Calculated properties

formula, symmetry, system, functional, remark, ΔE_f [eV atom⁻¹], observed
CoNiPt6, "I4/mmm, #139", -, MACE-MPA-0 (machine-learned potential), -, -0.06, -
TaTiRh2, "P4/mmm, #123", -, TM, -, -0.50, -
ordered Ge0.5Si2.5N4, "I-4, #82", -, RPA@r2SCAN, doubtful: it includes the strain energy of another functional's geometry, -0.93, -
hafnium pentatelluride, "Cmcm, #63", -, BEEF-vdW, -, -0.41, -
LuCu4Al8, I4/mmm, -, DFT-PBEsol, -, -0.30, -
Al2Si4S11, "P-1, #2", -, r2SCAN+D3(BJ), -, -0.80, -
Mg4Pt2PdZn, R-3m, -, DFT-PBEsol, -, -0.63, -
Co4PtNi5, "C2/m, #12", -, DFT-PBEsol, -, -0.01, -
FeNb2S6, "Cc, #9", -, PET-OMat-S (machine-learned potential), doubtful: it includes the strain energy of another functional's geometry, -0.80, -
Fe3Co3Ni, "I4mm, #107", -, DFT-r2SCAN, -, -0.03, -
AgCrTe2, "Cm, #8", -, N12, not the ground state; doubtful: it includes the strain energy of another functional's geometry, 0.00, -
V5TaSiC3, "P3m1, #156", -, DFT (LDA), -, -0.26, -
Sr4Sb2S, I4/mmm, -, vdW-DF2, -, -1.38, -
CrAg3Te4, Imm2, -, PET-OMat-S (machine-learned potential), -, -0.03, -
Ca6HfS8, Fm-3m, -, DFT (LDA), doubtful: it includes the strain energy of another functional's geometry, -2.20, -
uranous-uranic oxide, "Cmmm, #65", starting from the C222 structure, DFT-r2SCAN, -, -3.43, "U3O8 (α, Amm2): formation enthalpy = -854.1 kcal/mol, or -3.367 eV/atom (298 K, combustion calorimetry)"